{"formula": "TiO₂/SnO₂ superlattice (rutile phase, (001) stacking)", "case": "3 and 3 cation planes in turn, stress-free, space group Amm2, the ideal rutile cell's axes a ≤ b, single domain at 0 K and fixed strain", "xc": "GGA-PBEsol", "remark": "the same calculation in r2SCAN+rVV10 missed its lab check; the cell is polar, so this may be a frozen ferroelectric's response; undoped rutile TiO2 comes out much too soft", "relative permittivity perpendicular to the layers, evaluated between ±1 MV/cm": 25.7, "out-of-plane ΔP at E = 1 MV/cm [μC/cm²]": 2.19, "energy storage density at 1 MV/cm perpendicular to the layers [J/cm³]": 1.09}
{"formula": "anatase TiO₂:Lu (2 Lu replacing Ti, 1 O vacancy, 12-formula-unit cell)", "case": "lowest arrangement found, stress-free, space group P1, the ideal anatase cell's axes a ≤ b, single domain at 0 K and fixed strain", "xc": "DFT-LDA", "remark": "the same calculation in r2SCAN+rVV10 missed its lab check", "secant permittivity along a between ±1 MV/cm": 42.3, "induced dipole moment per unit volume along a at 1 MV/cm (stiffer bias polarity) [μC/cm²]": 3.50, "a-axis stored energy density U at 1 MV/cm for the stiffer polarity [J/cm³]": 1.72, "P(1 MV/cm) − P(0) along a in the softer sense [μC/cm²]": 3.82, "a-axis stored energy density U at 1 MV/cm for the softer polarity [J/cm³]": 1.92}